DFT results

## Ca₂Si₉B₃₆C (Cm, no. 8)
r2SCAN results
average QTAIM atomic volume of Ca: 11.9 Å^3
average QTAIM atomic volume of Si: 13.2 Å^3
average QTAIM atomic volume of B: 9.2 Å^3
average QTAIM atomic volume of C: 14.7 Å^3

## Cm₂SeCl₄ (C2/c, no. 15)
r²SCAN+rVV10 results
mean atomic basin volume of curium from Bader analysis: 19.0 Å^3
average QTAIM atomic volume of Se: 28.7 Å^3
average QTAIM atomic volume of Cl: 27.3 Å^3